DFT results

crystal	case	method	Zn-N internuclear distance across the new bond in the optimized product structure [Å]
β-Si3N4 (0001) surface with NH2 and NH densities of 6.0 and 6.0 nm⁻², respectively	reaction N-H* + ZnEt2 → N-ZnEt* + C2H6 (first ligand exchange), 1.50 nm² cell	r²SCAN+rVV10	1.82